At the rVV10 level, monoclinic KSnHI<sub>2</sub> [P2<sub>1</sub>/m] shows a mean distance between the H site and its first-shell neighbors of 1.876 Å.